InGeI3 in Cmcm, #63 by PBEsol -> bulk modulus B_0 24 GPa